Compound	Space group	Theory	Computed least direct gap [eV]
RbGe<sub>3</sub>As<sub>3</sub>	Pnma	HSE06	1.30